Simulation summary

| formula | space group | system | theory | remark | result |
|---|---|---|---|---|---|
| orthorhombic WSiGe (010) | Cmmm | 11.9 Å film | r2SCAN | - | work function 4.41 eV |
| trigonal SnTaVS6 | P312 | sheet, 1 layer | LDA | - | density of states within about 0.2 eV of the Fermi level 0.566 states/eV per atom; spin polarisation near the Fermi level 64.92 %; largest spin moment on one atom 0.983 μB |
| beta-silicon nitride | P6_3/m | Sb(Si), 1 in 12 | PET-OMat-S+D3(BJ) (machine-learned potential) | - | substitution energy 6.42 eV |
| Hf3ZrN4 | Pmmm | neutral C interstitial, 32-atom cell | r2SCAN | - | largest shift of a host atom 1.375 Å |
| rhombohedral cadmium chloride | R-3m | sheet, 2 layers | PET-MAD-S 1.6+D3(BJ) (machine-learned potential) | - | cleavage energy 0.23 J/m² |
| B19 WIr | Pmma | (100) surface, 8.9 Å film | PET-MAD-S 1.6 (machine-learned potential) | - | surface energy 2.90 J/m² |
| rhombohedral BiSbSe3 | R3m | - | PBE+D3 | doubtful: it includes the strain energy of another functional's geometry | energy of formation -0.33 eV per atom |
| tetragonal strontium diazenide (110) | I4/mmm | 13.6 Å film | LDA | - | work function 1.54 eV |
| rhombohedral Sr3LaSi8 | R32 | As(Si) (site 1 of 2), 1 in 16 | r2SCAN | - | lattice constant a 9.283 Å; lattice constant c 11.29 Å; mean distance from the doped site to its 3 nearest neighbours 2.564 Å; change in volume per atom 1.258 % |
| tetragonal scheelite KO4I (001) | - | 13.0 Å film | LDA | - | electron affinity 5.33 eV |
| cubic LiRhAl2 (110) | Fm-3m | 8.5 Å film | PBEsol | - | density of states within about 0.2 eV of the Fermi level 0.439 states/eV per atom |
| tetragonal KNa2BN2 | I4/mmm | Cu(Na), 1 in 10 | LDA | doubtful: it includes the strain energy of another functional's geometry | substitution energy 1.24 eV |
| orthorhombic Cs2TiCl4Br2 (110) | Imm2 | 12.0 Å film | SevenNet-0+D3(BJ) (machine-learned potential) | - | surface energy 0.14 J/m² |
| rhombohedral NiClI | R3m | - | rev-vdW-DF2 | - | energy of formation -0.53 eV per atom |
| Ba2FeTaO6 | P4/mmm | H substituting for O (next to 2 Fe), 16.7% H | LDA | doubtful | net spin moment of the cell 1.974 μB; largest spin moment on one atom 1.836 μB |
| orthorhombic HfNb3N4 (100) | Imm2 | 6.0 Å film | r2SCAN | - | work function 3.89 eV |
| cubic Y3TlZnP4 | P-43m | neutral V(Zn), 36-atom cell | PBE | - | mean outward shift of the defect site's first shell of neighbours 0.214 Å; largest shift of a host atom 0.214 Å |
| orthorhombic TiSiGe (100) | Fdd2 | 4.9 Å film | r2SCAN | - | density of states within about 0.2 eV of the Fermi level 0.456 states/eV per atom |
| monoclinic Na2LiRh3O6 | C2/m | - | r2SCAN | doubtful | hole mass (harmonic mean over directions) 3.745 m_e |
| hexagonal KMo2AgC2 | P-6m2 | neutral Ag(i), 24-atom cell, from the pure elements | MACE-MPA-0 (machine-learned potential) | - | defect formation energy 1.99 eV |
| tetragonal VFeN2 | P-4m2 | Mn(V), 1 in 8 | PET-OMat-S (machine-learned potential) | - | substitution energy 0.92 eV |
| γ-indium monoselenide | - | sheet, 2 layers | PBE+D3(BJ) | - | mean distance to the nearest neighbour 2.660 Å; height between the outermost atoms 13.70 Å; mean spacing of the layers 8.319 Å |
| TaMo | Cmmm | (100) surface, 6.5 Å film | r2SCAN | - | density of states at the Fermi level 1.475 states/eV per atom |
| cubic triiron aluminide (110) | Fm-3m | 8.1 Å film | LDA | doubtful: it includes the strain energy of another functional's geometry | surface energy 2.68 J/m² |